Cr4HfTa3 (P4/mmm)
functional: DFT (PBEsol)
electronic DOS in a window of about ±0.2 eV centered on the Fermi energy: 1.284 states/eV per atom